DFT results

compound	symmetry	functional	lowest zone-center optical phonon frequency (negative if imaginary) [cm-1]
ordered Sn₀.₂₅Si₀.₁₂₅Ge₀.₆₂₅	Cm	DFT (r2SCAN)	49.44